With HSE06 hybrid DFT, we obtain for O-site Se (Se_O) in m-HfO2 (O site, CN = 3 (Hf), d_avg = 2.08 Å, M = 0 μB (q = +6), 1 μB (q = +5), metastable at q = +5) (remark: it has rearranged away from the named sites; one charge is never the lowest (negative U); an unsure charge correction; such barriers missed their lab check, and real ones can be far lower) a Marcus capture barrier (electron capture at charge +6) of 0.60 eV. Calculations on a substitutional Mn impurity (Mn_Si) in Si (total spin moment of 2 μB in the +1 charge state and 3 μB in the 0 charge state) with HISS (remark: may be a broken-symmetry spin state; the carrier changes its orbital on the way; such barriers missed their lab check, and real ones can be far lower) yield a Marcus capture barrier (electron capture at charge +1) of 1.56 eV and a Marcus capture barrier (hole capture at charge 0) of 0.16 eV. With HISS, we obtain for Pd on Si's site in 4H-SiC (P63mc) (on the hexagonal site of Si, net spin 3 μB at charge -1 and 2 μB at charge -2) (remark: such barriers missed their lab check, and real ones can be far lower) a Marcus capture barrier (electron capture at charge -1) of 0.26 eV. With HISS, we obtain for Si-site Cu (Cu_Si) in quartz (SiO2) (P3_221) (total spin moment of 4 μB in the +1 charge state and 3 μB in the 0 charge state) (remark: the same atoms are lower as another defect; a lower electronic state was found; the carrier changes its orbital on the way; such barriers missed their lab check, and real ones can be far lower) a Marcus capture barrier (hole capture at charge 0) of 0.02 eV. With HSE06 hybrid DFT, we obtain for N on Al's site in wurtzite AlN (P63mc) (net spin 0 μB at charge 0 and 1 μB at charge -1, in a metastable form at charge -1) (remark: a lower electronic state was found; other motions may carry the capture; such barriers missed their lab check, and real ones can be far lower) a Marcus capture barrier (hole capture at charge -1) of 0.17 eV. With DD-r2SCAN, we obtain for Ag on Ge's site in diamond-cubic Ge (Fd-3m) (net spin 2 μB at charge -1 and 1 μB at charge -2) (remark: the spin is unsure; such barriers missed their lab check, and real ones can be far lower) a Marcus capture barrier (electron capture at charge -1) of 0.05 eV and a Marcus capture barrier (hole capture at charge -2) of 0.79 eV. Calculations on P on N's site in beta-Si3N4 (P63/m) (on the N site with 3 Si neighbours at a mean 1.73 Å, net spin 0 μB at charge +2 and 1 μB at charge +1) with HISS (remark: one charge is never the lowest (negative U); such barriers missed their lab check, and real ones can be far lower) yield a Marcus capture barrier (electron capture at charge +2) of 0.73 eV, a classical capture barrier from the configuration-coordinate curves (hole capture at charge +1) of 0.03 eV and a Marcus capture barrier (hole capture at charge +1) of 0.00 eV. Calculations on Al-site Os (Os_Al) in alpha-Al2O3 (R-3c) (total spin moment of 2 μB in the +3 charge state and 3 μB in the +2 charge state) with r2SCAN meta-GGA (remark: one charge would lose its carrier to a band; from an extrapolated curve; such barriers missed their lab check, and real ones can be far lower) yield a Marcus capture barrier (hole capture at charge +2) of 0.39 eV. With HISS, we obtain for a missing Ga atom next to Ga-site Sc (v_Ga–Sc_Ga) in Ga1 N1 (total spin moment of 2 μB in the -1 charge state and 1 μB in the -2 charge state) (remark: such barriers missed their lab check, and real ones can be far lower) a Marcus capture barrier (electron capture at charge -1) of 0.41 eV and a Marcus capture barrier (hole capture at charge -2) of 0.81 eV. With DD-r2SCAN, we obtain for Ga-site W (W_Ga) in monoclinic Ga2O3 (on Ga bonded to 6 O at 2.00 Å on average, magnetization 1 μB per cell at charge +2 and 2 μB per cell at charge +1) (remark: the carrier changes its orbital on the way; such barriers missed their lab check, and real ones can be far lower) a Marcus capture barrier (electron capture at charge +2) of 0.21 eV. Calculations on a missing O atom (v_O) in Hf1 O4 Zr1 (Pc) (O position, neighbour shell 2 Hf + 1 Zr averaging 2.11 Å, spin moment 0 μB at q = +2, 1 μB at q = +1) with DD-r2SCAN (remark: such barriers missed their lab check, and real ones can be far lower) yield a Marcus capture barrier (electron capture at charge +2) of 0.22 eV. Calculations on Ga-site Ir (Ir_Ga) in CuAu-I ordered InGaAs2 (P-4m2) (total spin moment of 0 μB in the +2 charge state and 1 μB in the +1 charge state) with HSE06 hybrid DFT (remark: such barriers missed their lab check, and real ones can be far lower) yield a Marcus capture barrier (electron capture at charge +2) of 0.30 eV, a classical capture barrier from the configuration-coordinate curves (hole capture at charge +1) of 0.02 eV and a Marcus capture barrier (hole capture at charge +1) of 0.02 eV. Calculations on an interstitial Ir atom (Ir_i) in As1 Ga1 (spin magnetic moments of 2 and 1 μB in charge states +1 and 0, respectively, metastable in charge state +1) with DD-r2SCAN (remark: the spin is unsure; such barriers missed their lab check, and real ones can be far lower) yield a Marcus capture barrier (hole capture at charge 0) of 0.01 eV. Calculations on a substitutional Al impurity (Al_C) in cubic diamond (C) (total spin moment of 1 μB in the 0 charge state and 0 μB in the -1 charge state) with HISS (remark: such barriers missed their lab check, and real ones can be far lower) yield a Marcus capture barrier (hole capture at charge -1) of 0.54 eV. With r2SCAN meta-GGA, we obtain for a missing Si atom (v_Si) in Hf1 O4 Si1 (I4_1/amd) (total spin moment of 2 μB in the 0 charge state and 1 μB in the -1 charge state) (remark: the same atoms are lower as another defect; such barriers missed their lab check, and real ones can be far lower) a Marcus capture barrier (electron capture at charge 0) of 1.78 eV and a Marcus capture barrier (hole capture at charge -1) of 0.02 eV.